With revPBE, we obtain for CaCl2 in No. 225 (+1.12% shear strain between [110] and [001]) a strain-induced change in total energy of 0.044 meV/atom and a σ_shear of 0.045 GPa. With r²SCAN, we obtain for Ni3RuSi4 in No. 6 (+0.5% biaxial strain in the (001) plane) a calculated band-gap energy of 0.00 eV.